harmonic transition-state theory on rev-vdW-DF2 predicts that CHCCHC_ad → 2 CHC_ad on Ru(10-15) (remark: this method missed its lab check on barriers) has a log₁₀ of the forward rate constant k_f (s⁻¹) at 200 °C of 4.2, a log₁₀ of the forward rate constant k_f (s⁻¹) at 300 °C of 5.8, a log₁₀ of the forward rate constant k_f (s⁻¹) at 400 °C of 7.0 and a log10 of the site-normalized backward rate constant in s⁻¹ at unit coverages, 300 °C of -4.5.